DFT results

r2SCAN+rVV10 predicts that InAsO4 (I-4) has a highest vibration at Γ, without the longitudinal shift of 860 cm⁻¹, a strongest Raman line between 120 and 400 cm⁻¹ of 397 cm⁻¹, a scattering efficiency of the strongest Raman line between 120 and 400 cm⁻¹ of 310.2 10⁻⁹ per cm and steradian, a scattering efficiency of all the Raman lines between 120 and 400 cm⁻¹, longitudinal ones aside of 376.8 10⁻⁹ per cm and steradian and a share of the strongest Raman line between 120 and 400 cm⁻¹ in the spectrum's area of 68 %. r2SCAN, from the optical spectrum gives YHg3 (P63/mmc) a plasma energy of the free electrons of 5.18 eV. HSE06 hybrid DFT gives K3Na3(NO2)Br5 (Cm) a calculated least direct gap of 4.69 eV. r2SCAN meta-GGA predicts that K2NbVO6 (Amm2) has an energy above competing phases of 41 meV/atom.